First-principles data

r²SCAN predicts that Os3AlSi2 [P-3m1] has a calculated bandgap energy of 0.00 eV.
r²SCAN+rVV10 gives AgInSnSe2S2(110) surface [Imma] a γ_surf of 0.51 J/m².